## Ir1 Ni1 P1 [Pnma, orthorhombic]
DFT-r2SCAN results
volume per atom: 12.8 Å³ per atom

## Ga1 In3 Sb4 [P-43m, cubic]
Boltzmann equation in r2SCAN+rVV10 results
proportion of κ_L due to wave-like phonon tunnelling at 300 K (Boltzmann equation, r2SCAN): 0.94 %
κ_L anisotropy (max/min) at 300 K from the r²SCAN phonon BTE: 1.00
smallest principal value of the lattice thermal conductivity tensor at 300 K from the Boltzmann transport equation with r²SCAN: 11.83 W/m-K
average phonon broadening relative to mode frequency at 300 K from the BTE with the r2SCAN functional: 0.83 %
average κ_lat (r2SCAN+vdW, 300 K): 11.8 W/m-K

## Al1 Sc1 Tc1 [Imma, orthorhombic]
DFT-r2SCAN results
volume per atom: 17.0 Å³ per atom

## B-Nb2O5 [C2/c]
G₀W₀@r2SCAN results
N_v*K* (electrons, G_0W_0): 3.1
m_e* (G0W0, lightest direction): 0.58 m_0
maximum eigenvalue of the G0W0 electron effective mass tensor: 3.22 m_0
assured electron complexity factor (G0W0): 3.1
assured m*_DOS,e (G₀W₀): 2.67 m_0

## Hf4 O1 [Cmce, orthorhombic], (011) slab
DFT-r2SCAN results
work function Φ: 3.59 eV

## Na1 Nb1 O2 [P63/mmc, hexagonal]
Meep, on r2SCAN with the gap of HSE06 results
WGP ER (λ = 365 nm): 17.1 dB
pass-axis transmittance of the wire grid at 365 nm: 73 %

## K1 Se3 Sn2 [P-3m1, trigonal]
r2SCAN+rVV10 results
magnetic moment per atom: 0.00 μ_B/atom

## As1 P4 Y1 [P21/m, monoclinic], (110) slab
DFT-r2SCAN results
surface energy: 0.75 J/m²

## copper tetraborate [Cmcm, orthorhombic]
r2SCAN+U results
largest local moment: 0.75 μ_B
J_s: 0.00 T
magnetic energy difference ΔE = E_other − E_FM (lowest-energy other order): -7 meV per magnetic atom

## Zn2WO4(SeO3) [P21], temperature: 300
Boltzmann equation in the hybrid HSE06 results
direction-averaged lattice thermal conductivity κ_lat at 300 K from the HSE06 phonon BTE: 0.99 W/m-K
κ_L along the lowest-κ direction at 300 K (HSE06, BTE): 0.80 W/m-K
max-to-min anisotropy ratio of the phonon thermal conductivity at 300 K from HSE06 BTE calculations: 1.62
average fractional linewidth Γ/ω at T = 300 K from the HSE06 phonon BTE: 5.26 %
ratio of coherences' conductivity κ_C to total lattice thermal conductivity at 300 K (Boltzmann equation, HSE06): 34.80 %

## Sn1 Tl3 Zr12 [Im-3m, cubic], spin-orbit: if heavy
Ziman's formula (on r2SCAN's electron-phonon coupling, with PBEsol's spin-orbit correction) results
d ln ρ_e-ph/dT at T = 300 K (r2SCAN, SOC-corrected where applicable): 0.352 % per K

## F1 Mn1 P1 Ra1 [P4/nmm, tetragonal]
DFT-HSE06 results
birefringence at 248 nm from the HSE06 band structure: 0.275
n(248 nm, HSE06): 2.18

## Cd2 Hg1 Se1 Te2 [Cmc21, orthorhombic]
AMSET (on HSE06's bands) results
electron mobility in the photodiode: 678.4 cm²/Vs
photodiode hole mobility μ_h: 27.3 cm²/Vs

## Sr6BiAl(BO3)6 [R-3]
DFT-HSE06 results
computed band-gap energy: 5.58 eV

## Fe5Co [P4/mmm], (101) surface
DFT-r2SCAN results
work function Φ: 4.01 eV

## BeSiSb2 [I-42d]
r2SCAN+rVV10 results
density: 4.79 g/cm^3
decomposition energy ΔE_d (compound minus competing phases): 39 meV per atom
atomisation energy per atom: 3.53 eV atom⁻¹

## strontium aluminosilicate [C2/c, monoclinic]
r2SCAN+rVV10 results
shear modulus: 31 GPa
Young's modulus: 83 GPa

## Br8 Mn3 Rb2 [R-3m, rhombohedral]
r2SCAN+U+rVV10, Reuss's bound at 300 K results
r2SCAN+U Reuss bulk modulus B_R at 300 K: 18.7 GPa

## Gd2 Nb1 O7 Sc1 [Imma, orthorhombic]
DFT-r2SCAN results
density: 6.62 g/cm^3
decomposition energy ΔE_d (compound minus competing phases): 26 meV per atom
atomisation energy per atom: 7.05 eV atom⁻¹

## Ge1 Hf1 O3 [R-3, rhombohedral]
HSE06+D3 results
computed lowest direct bandgap: 4.12 eV
density: 6.57 g/cm^3
decomposition energy ΔE_d (compound minus competing phases): 295 meV per atom

## B4 Nb3 [Immm, orthorhombic]
DFT-r2SCAN results
clean-limit London penetration depth (r2SCAN, with any spin-orbit correction): 39 nm
intrinsic coherence length ξ_0 (r²SCAN, SOC-corrected where applicable): 3485 nm
λ⟨ω²⟩ (r2SCAN, with any SOC correction): 756 meV²
ω_log: 35.9 meV

## Ca1 Cr1 La1 O6 Ti1 [Pc, monoclinic]
DFT-HSE06 results
computed band-gap energy: 3.57 eV

## Fe4 O9 Ti2 [Cc, monoclinic]
DFT-HSE06 results
remark: with a line 94% as strong at 412 cm⁻¹
position of the strongest IR peak (HSE06): 275 1/cm

## Ba2Ru3O8 [C2/m]
DFT-r2SCAN results
ΔH_f: -1.78 eV atom⁻¹